At the MS0 level, SrZrRh2 (space group No. 123) shows a density of states within about 0.2 eV of the Fermi level of 0.391 states/eV per atom and a mean Fermi velocity of 5.410 10⁵ m/s.
According to optB88-vdW, LaZrAs2 (space group No. 166) has a density of states within about 0.2 eV of the Fermi level of 0.476 states/eV per atom and a mean Fermi velocity of 5.106 10⁵ m/s.
According to DFT-PBEsol, Ca2Rh3Sb (space group No. 166) has a density of states within about 0.2 eV of the Fermi level of 0.570 states/eV per atom, a shear modulus (Hill average) of 51.83 GPa, a Young's modulus (Hill average) of 136.1 GPa, an elastic constant C11 of 195.4 GPa, an elastic constant C12 of 67.30 GPa and an elastic constant C13 of 86.89 GPa.
At the r2SCAN+SOC level, Y2BiO2 (space group No. 139) (+3% axial strain in the [100] direction) shows a density of states within about 0.2 eV of the Fermi level of 0.131 states/eV per atom and a uniaxial stress, positive in tension of 2.376 GPa.